F2 O2 W1, sheet
functional: DFT-HSE06
remark: doubtful
computed widest band gap in the vicinity of the Fermi level: 1.347 eV

tetragonal Au4 Cu4 Ru1 (I4/mmm)
functional: PBEsol+DMFT
computed energy gap: 0.0 eV

orthorhombic Ag1 Ni5 Rh3 (Fmm2)
functional: PET-OMat-S (machine-learned potential)
bulk modulus K: 178 GPa

cubic Fe2 Nb1 (Fd-3m), neutral Nb vacancy (V<sub>Nb</sub>), 24 atoms per supercell
functional: optB88-vdW
density of states within about 0.4 eV of the Fermi energy: 1.233 states/eV per atom
DOS spin polarization near E<sub>F</sub>: -1.81 %
net spin magnetization integrated over the cell: 22.67 μB
maximum spin magnetic moment on a single atom: 1.712 μB

trigonal Fe1 Mn2 O9 Sr3 (P3m1), neutral Mn vacancy (V<sub>Mn</sub>) (site 1 of 2), 45 atoms per supercell
functional: DFT-HSE06
density of states within about 0.4 eV of the Fermi energy: 0.233 states/eV per atom
DOS spin polarization near E<sub>F</sub>: -48.18 %
net spin magnetization integrated over the cell: 6.999 μB
maximum spin magnetic moment on a single atom: 2.684 μB

MAX-phase Nb<sub>2</sub>GaC, Ge incorporated on the Ga sublattice (Ge<sub>Ga</sub>), 1 out of 8
functional: DFT-r2SCAN
density of states within about 0.4 eV of the Fermi energy: 0.400 states/eV per atom

Hf1 S2 Te2 V1, sheet
functional: HSE03
maximum spin magnetic moment on a single atom: 1.720 μB

KH2MnPO5 (Pmn21), (100) surface, 11.3 Å film
functional: PBEsol+DMFT
remark: not the ground state
largest persistent d-electron local moment in the paramagnet: 4.863 μB
largest instantaneous d-electron local moment: 4.876 μB